DFT results

Q: What does hybrid DFT (HSE06) give for a N_O center in cubic Y6In2CO in Fm-3m, no. 225 (site fraction 1/4)?
A: The density of states within about 0.4 eV of the Fermi energy is 0.341 states/eV per atom.

Task: estimate the DFT (r2SCAN) result for a B_N center (3-fold site) in hexagonal W2N3 (site fraction 1/24).
Answer: density of states within about 0.4 eV of the Fermi energy 0.206 states/eV per atom

Q: What does hybrid DFT (HSE06) give for a Sr_i^0 center in cubic ordered Ba0.5Sr0.5Mg2 in F-43m, no. 216 (24-atom simulation cell, with respect to the elemental phases) (remark: doubtful: it includes the strain energy of another functional's geometry)?
A: The E_form is 2.46 eV.

Task: estimate the PBEsol+DMFT result for hexagonal Ba3CrN3 in P63/m, no. 176.
Answer: long-time d-shell moment in the paramagnet (maximum over sites) 0.065 μB, maximum instantaneous local moment of a d shell 1.659 μB and mass enhancement factor 1.036

Task: estimate the DFT-PBEsol result for Rh3CoRu4 in P2/m.
Answer: density of states within about 0.4 eV of the Fermi energy 1.182 states/eV per atom, spin polarization P close to the Fermi level -0.04 %, largest single-site spin moment (m_max) 0.614 μB and ΔH_mix relative to Rh3Co5 (P2/m) and Rh3Ru5 (P2/m) 27.97 meV atom⁻¹

Q: What does DFT-PBEsol give for trigonal Ba3Se2Po in P-3m1, no. 164?
A: The ΔE_f is -1.88 eV atom⁻¹.

Task: estimate the vdW-DF result for an As_i^0 center in monoclinic In8P6AsSb in Pm, no. 6 (32-atom simulation cell, with respect to the elemental phases) (remark: doubtful: it includes the strain energy of another functional's geometry).
Answer: E_form 3.36 eV

Task: estimate the OFR2 result for hexagonal Ru5Ni3 in P-6m2, no. 187.
Answer: density of states within about 0.4 eV of the Fermi energy 1.210 states/eV per atom

Q: What does DFT-PBEsol give for Zn substituting for Co in CoSn2 in I4/mcm (1 in 8)?
A: The density of states within about 0.4 eV of the Fermi energy is 0.534 states/eV per atom.

Q: What does DFT (r2SCAN) give for tetragonal NiAg2Al4 (100) in I4mm, no. 107 (film 5.7 angstroms in thickness) (remark: doubtful: it includes the strain energy of another functional's geometry)?
A: The surface energy per unit area is 1.00 J/m².

Q: What does MACE-MPA-0 (machine-learned potential) give for a Fe_Co center in cubic MnCo2Sn in Fm-3m, no. 225 (site fraction 1/16)?
A: The ΔE_sub is 0.46 eV.

Task: estimate the DFT-PBEsol result for cubic RbCuH2 in Fd-3m, no. 227.
Answer: mean clamped-ion dielectric constant 5.651, n_∞ (orientational average) 2.377 and optical birefringence (extraordinary minus ordinary) 0.000

Q: What does rVV10 give for orthorhombic Pb2Sn2Se3Te in Amm2, no. 38?
A: The cell volume per atom is 30.3 Å³/atom.

Task: estimate the hybrid DFT (HSE06) result for orthorhombic BaCaMgTe3 in Cmcm, no. 63.
Answer: calculated width of the largest electronic gap close to E_F 2.230 eV and calculated gap between the highest occupied and lowest unoccupied levels 2.230 eV

Q: What does DFT (r2SCAN) give for a C_N center in hexagonal Y2SnN in P63/mmc, no. 194 (site fraction 1/8)?
A: The density of states within about 0.4 eV of the Fermi energy is 0.336 states/eV per atom.

Task: estimate the hybrid DFT (HSE06) result for a (010)-oriented slab of WIrCo2 (thickness ≈ 9 Å, indexed as {10-10} in the underlying hexagonal cell, Ni substituted for the outermost Ir).
Answer: calculated bandgap 0.00 eV

Task: estimate the DFT-PBEsol result for tetragonal TiVN (100) in P4/nmm, no. 129 (film 7.5 angstroms in thickness).
Answer: density of states within about 0.2 eV of the Fermi energy 0.772 states/eV per atom

Task: estimate the TASK result for AuCu3-type PuAl3.
Answer: density of states within about 0.4 eV of the Fermi energy 0.860 states/eV per atom and largest single-site spin moment (m_max) 5.512 μB

Q: What does DFT (r2SCAN) give for L12 Ni3Ge (311) in Pm-3m, no. 221 (film 5.3 angstroms in thickness)?
A: The average distance from each atom to its closest neighbor is 2.374 Å, the geometric slab thickness excluding atomic radii is 4.149 Å and the smallest interatomic separation is 2.354 Å.

Task: estimate the DFT (r2SCAN) result for In substituting for Pt in Pt2CuAl in P4/mmm (1 in 16).
Answer: ΔE_sub 1.68 eV

Task: estimate the r2SCAN+rVV10 result for the (010) surface of Ti5NbCo6 in Immm (9.7 Å film).
Answer: vacuum work function 4.31 eV

Task: estimate the hybrid DFT (HSE06) result for monoclinic Pd2InSb (001) in P21/c, no. 14 (film 6.1 angstroms in thickness).
Answer: vacuum work function 4.30 eV

Task: estimate the DFT (r2SCAN) result for a Sb_Mo center (site 2 of 2) in orthorhombic TiMo2TaSe8 in Pmm2, no. 25 (site fraction 1/8) (remark: doubtful: it includes the strain energy of another functional's geometry).
Answer: ΔE_sub 2.76 eV

Task: estimate the SevenNet-0 (machine-learned potential) result for a neutral vanadium antisite on the Ti site (site 1 of 2) in orthorhombic Ti3VN4 in Cmmm, no. 65 (32-atom simulation cell, with respect to the elemental phases).
Answer: E_form 1.54 eV